Cd0.875Zn0.125GeAs2 [I-42d], random alloy by HSE06 => calculated gap bowing 0.23 eV
monoclinic hafnium oxide [P2₁/c], Lu–Sn defect pair (Lu_{Hf}–Sn_{Hf}) by r2SCAN => metastable transition level above valence band (-1/-2) 4.24 eV, metastable transition level above valence band (-2/-3) 3.78 eV
CoNiSi₄ (100) surface [P4/mmm], half a plane of NiSi₂ termination above CoSi₂ by r2SCAN => outer atoms move out from slab middle (Ni) -0.06 Å, outer atoms move out from slab middle (Si) -0.14 Å
zinc metagermanate ilmenite, Sb replacing Ge by r2SCAN with HSE06 band edges (remark: further charges may be stable) => unpaired electrons (charge +1) 0.00, unpaired electrons (charge 0) 1